r2SCAN+SOC run on NbAgCu4 (F-43m) finished: average DOS within approximately ±0.2 eV of the Fermi level = 0.454 states/eV per atom
DFT (LDA) run on Nb2AuC (P63/mmc, #194) finished: average DOS within approximately ±0.2 eV of the Fermi level = 0.509 states/eV per atom